When ZrHfSnSrO6 (R3m, #160) (-1.5% isotropic strain within the (0001) plane) is calculated with CHGNet 0.3.0 (machine-learned potential), the volume is 14.7 Å³ per atom.
We ran MACE-MPA-0 (machine-learned potential) on NaAu2N (P4/mmm) and found that its volume is 22.0 Å³ per atom.